Calculated properties

[HSE06] sapphire (alumina), Ni_Al defect, charge -1, spin 1, about C3 symmetry, nucleus: O with 3 Al at 1.81 to 1.92 Å and 1 Ni at 1.98 Å, 1.98 Å from the atom with the most spin, mean of 6 alike: principal component of A(¹⁷O) with the smallest absolute value = -15.3 MHz, ¹⁷O HFC principal value A_ii (second largest in magnitude) = -15.3 MHz, principal component of A(¹⁷O) with the largest absolute value = -30.3 MHz, core correction A_1c to the ¹⁷O Fermi-contact hyperfine coupling = 3.06 MHz
[binary-encounter-Bethe (BEB) theory on G0W0 levels//ωB97X-D3(BJ)] gaseous PhOMe, name: anisole (remark: not checked against measurements): total electron impact ionisation cross-section at 70 eV = 18.6 Å², total electron impact ionisation cross-section at 100 eV = 18.1 Å², total electron impact ionisation cross-section at 200 eV = 14.5 Å², total electron impact ionisation cross-section at 500 eV = 8.54 Å², total electron impact ionisation cross-section at 1000 eV = 5.19 Å²
[PBEsol] α-cristobalite SiO2(101) with 4.9 single silanols per nm², band of the Ga-O stretch of O bonded to Ga and Hf (the higher in wavenumber of 2 such; one mode per cell) at the reacting site after the step Hf-O-H* + GaMe3 → Hf-O-GaMe2* + CH4 (earlier: HfCl4 binds at O-H and loses Cl as HCl, then H2O replaces the grafted group's Cl with OH, releasing HCl (three times)), 1.6 nm² cell (remark: the product may have lower forms): mean internuclear distance r of the bonds taking part in the stretch = 1.926 Å
[harmonic transition-state theory on rev-vdW-DF2] reaction Al(CH3CH(CH2)CH3)2(acac)* → Al(CH3CH(CH2)CH3)(acac)* + CH3CH(CH2)CH3* on Al/Cu-terminated θ-CuAl2(101), acac: acetylacetonate (remark: this method missed its lab check on barriers): log10 k_fwd (s⁻¹) at 200 °C = 8.2, log10 k_fwd (s⁻¹) at 300 °C = 9.0, log10 k_fwd (s⁻¹) at 400 °C = 9.6, log10 of the reverse rate coefficient in s⁻¹ per surface site at 300 °C, for unit coverages of the reacting species = 1.8, log10 of the probability of reaction per surface impingement from the gas at 300 °C = -1.2
[HSE06] rutile (titanium dioxide), Cu_Ti defect, overall spin moment 4 μB when the defect charge is +1, 3 μB when it is 0 (remark: the same atoms are lower as another defect; depends on the cell's size; from an extrapolated curve; such barriers missed their lab check, and real ones can be far lower): classical activation energy for electron capture at charge +1, from the CC diagram = 1.06 eV, nonradiative electron capture barrier in the Marcus approximation, charge state +1 before capture = 0.74 eV
[DD-r²SCAN] β-silicon nitride, O_N-Hᵢ complex, 3-coordinate N site, mean N–Si bond length 1.73 Å, spin-only moments 0 μB (charge +2) and 1 μB (charge +1) (remark: one charge is never the lowest (negative U); the pair isn't bound at some charges): generalized coordinate change ΔQ, charge states +2/+1 = 3.23 amu^½ Å, peak atomic displacement for the +2/+1 charge-state pair = 0.52 Å
[r²SCAN-D4//ωB97X-D3(BJ)] gaseous Cu(nacnac)(OH2), name: aqua(N,N'-dimethyl-2,4-pentanediiminato)copper (remark: not checked against measurements; a structure keeps a stray imaginary mode): adiabatic IP = 5.96 eV
[r²SCAN ΔSCF on HSE06 geometries] GeO₂ on (001) germanium (model 2), O atom (bonded to 2 Ge at 1.75 to 1.76 Å with an angle of 121°; 2.1 Å from the defect's centre; 0.7 Å into the amorphous GeO2 from the interface) at a Ge dangling bond (backed by two O and one Ge) with added F (charge 0; 1.7 Å into the amorphous GeO2 from the interface) in a stack (remark: atoms' shifts narrowly missed their lab check; one small model of the interface): ΔBE (O 1s, same atom, with defect minus without) = 0.15 eV
[r²SCAN+rVV10] La,P co-doped antipolar orthorhombic Pbca Hf₀.₅Zr₀.₅O₂ with 3.12% La and 3.12% P on the cation sites, fully relaxed, single Hf₁₅Zr₁₅LaPO₆₄ SQS: effective coordination number of lanthanum = 6.8, mean bond length at La sites = 2.367 Å, effective coordination number of hafnium = 6.7, mean bond length at Hf sites = 2.132 Å, effective coordination number of zirconium = 6.6, mean bond length at Zr sites = 2.143 Å
[transition-state theory on r²SCAN+rVV10 with PBEsol's prefactor] a single W adatom on Ti(0001) (remark: this method missed its lab check on barriers; functionals disagree on its spin; only a scale, as the barrier is under 3 kT): adatom hop rate per path along the easy diffusion direction at 100 °C = 8.7e+10 s⁻¹, adatom hop rate per path along the easy diffusion direction at 250 °C = 2e+11 s⁻¹, adatom hop rate per path along the easy diffusion direction at 400 °C = 3.1e+11 s⁻¹
[rev-vdW-DF2] SiH₂I on Ni-terminated δ-Ni₂Si(100) (b < a < c setting) with 5.7 I nm⁻² preadsorbed, slab area 1.05 × 10⁻¹⁴ cm² per cell (remark: this method missed its lab check on clean surfaces; an adsorbed state may be short-lived; a pose with a barely broken bond is lower): change in adsorbate binding energy from the clean surface (positive = weakened, negative = strengthened) = 1.44 eV
[r²SCAN ΔSCF on r²SCAN+rVV10 geometries] adsorbate-free W (110) facet, O atom (bonded to C, and to 2 W of the surface) of intact adsorbed CF3COOH, surface concentration Γ = 0.88 nm⁻² (remark: its lab check passed, but had no case like this): O 1s core-level binding energy (CLBE, Fermi-level reference, aligned to one measured peak) = 531.72 eV